DFT results

Crystal	Space group	Method	Result
orthorhombic InGa<sub>2</sub>N<sub>3</sub>	Cmc2<sub>1</sub>, no. 36	r2SCAN	Ga NQCC (absolute value) 2.19 MHz; Ga NQR frequency ν<sub>NQR</sub> (highest line) 1.13 MHz
CsSrAcBr6	P-31c	r2SCAN+rVV10	Sr NQCC (absolute value) 1.25 MHz; Sr NQR frequency ν<sub>NQR</sub> (highest line) 0.208 MHz; principal EFG component V<sub>zz</sub> at the Ac site 1.30 ×10²¹ V/m²; EFG asymmetry (Ac) 0.00; principal EFG component V<sub>zz</sub> at the Br site -4.50 ×10²¹ V/m²; EFG asymmetry (Br) 0.63
hexagonal CaNi<sub>2</sub>In<sub>9</sub>	P6/mmm, no. 191	r2SCAN	Ni NQCC (absolute value) 3.96 MHz; Ni NQR frequency ν<sub>NQR</sub> (highest line) 1.98 MHz
tetragonal ZrNbSi	P4/nmm, no. 129	r2SCAN	Nb NQCC (absolute value) 16.0 MHz; Nb NQR frequency ν<sub>NQR</sub> (highest line) 2.67 MHz; principal EFG component V<sub>zz</sub> at the Si site -1.20 ×10²¹ V/m²; EFG asymmetry (Si) 0.00
monoclinic La<sub>2</sub>PdPtCu	P2<sub>1</sub>/m, no. 11	r2SCAN	Cu NQCC (absolute value) 7.85 MHz; Cu NQR frequency ν<sub>NQR</sub> (highest line) 4.01 MHz
Ba2PdPt2	Immm	r2SCAN	Pd NQCC (absolute value) 156 MHz; Pd NQR frequency ν<sub>NQR</sub> (highest line) 41.8 MHz
rhombohedral BaNi(CO<sub>3</sub>)<sub>2</sub>	R-3, no. 148	r2SCAN+U	O NQCC (absolute value) 7.92 MHz; O NQR frequency ν<sub>NQR</sub> (highest line) 2.11 MHz
La4AsP2S	Imma	r2SCAN+rVV10	S NQCC (absolute value) 0.934 MHz; S NQR frequency ν<sub>NQR</sub> (highest line) 0.511 MHz